Compound  Space group  System  Theory  Calculated band gap [eV]
BiSb3Se3Te3  No. 160  -  rev-vdW-DF2  0.26
klockmannite CuSe  No. 194  at a pressure of 9 GPa  revPBE+SOC  0.00